{"compound": "InMoO3", "space_group": "R-3", "method": "r2SCAN+U", "rigidity modulus [GPa]": 62, "modulus of elasticity [GPa]": 169}
{"compound": "Sc2TaOs5B2 (scandium tantalum osmium boride)", "space_group": "P4/mbm, tetragonal", "method": "r2SCAN meta-GGA", "rigidity modulus [GPa]": 131, "modulus of elasticity [GPa]": 339}
{"compound": "Ta2Nb4C5", "space_group": "C2/m", "method": "r2SCAN meta-GGA", "rigidity modulus [GPa]": 172, "modulus of elasticity [GPa]": 422}
{"compound": "V7W2Ge", "space_group": "Cmmm", "method": "r2SCAN meta-GGA", "rigidity modulus [GPa]": 60.8, "modulus of elasticity [GPa]": 167}
{"compound": "Zr2MnRu", "space_group": "Fm-3m", "method": "r2SCAN meta-GGA", "rigidity modulus [GPa]": 46, "modulus of elasticity [GPa]": 121}
{"compound": "Mn3Co6Ge2P", "space_group": "Immm", "method": "r2SCAN meta-GGA", "rigidity modulus [GPa]": 105, "modulus of elasticity [GPa]": 271}
{"compound": "NbVS6 (niobium vanadium sulfide)", "space_group": "Pm, monoclinic", "method": "r2SCAN+rVV10", "rigidity modulus [GPa]": 27, "modulus of elasticity [GPa]": 67}
{"compound": "Pd2TiIn", "space_group": "Fm-3m", "method": "r2SCAN meta-GGA", "rigidity modulus [GPa]": 30, "modulus of elasticity [GPa]": 85}
{"compound": "Mn2FeOsO6 (manganese iron osmium oxide)", "space_group": "R3, rhombohedral", "method": "r2SCAN+U", "rigidity modulus [GPa]": 65, "modulus of elasticity [GPa]": 173}
{"compound": "Ti6VTc3O20 (titanium vanadium technetium oxide)", "space_group": "I4_1md, tetragonal", "method": "r2SCAN+U", "rigidity modulus [GPa]": 109, "modulus of elasticity [GPa]": 285}
{"compound": "Y2Mn3Ni", "space_group": "R-3m", "method": "r2SCAN meta-GGA", "rigidity modulus [GPa]": 37, "modulus of elasticity [GPa]": 93}
{"compound": "CaBiSiO4Cl", "space_group": "P2/c, monoclinic", "method": "r2SCAN+rVV10", "rigidity modulus [GPa]": 51, "modulus of elasticity [GPa]": 132}